Simulation summary

Calculations on a Zn atom (bonded to 4 O; 2.88 Å from the defect) at interstitial H (charge -1; as a hydroxyl; nearest metals Ga at 2.4 Å, Zn at 2.5 Å, Zn at 2.5 Å, Zn at 2.9 Å and Ga at 3.1 Å) in InGaZnO<sub>4</sub> in a low-density amorphous state at 5.53 g/cm³ with HSE06 on r2SCAN geometries (remark: such values missed their lab check; a learned potential made the glass; it may ionize in a larger cell; metals trap two of the electrons, and in HSE06 such forms are almost never as stable as charge +1; includes a lasting rearrangement of the glass) yield a C_Q(⁶⁷Zn) of 25.2 MHz.
With r2SCAN+rVV10, we obtain for the reaction O-H* + (O)2BCl* → (O)3B* + HCl (later ligand exchange; following O-H* + BCl3 → O-BCl2* + HCl and then O-H* + O-BCl2* → (O)2BCl* + HCl; the grafted B is bonded to two O of the surface) on a-SiO<sub>2</sub> surface, OH coverage 4.1 nm⁻² (1.45 nm² supercell) (remark: this method missed its lab check on barriers; may be largely strain; one patch of a glass that a learned potential made) an activation barrier from the start of the path of 1.84 eV and a reverse activation energy from the adsorbed products of 0.52 eV.